At the DFT-HSE06 level, orthorhombic Al3BP3Sb (Amm2) shows a theoretical smallest valence-to-conduction band gap at the same k-point of 1.568 eV.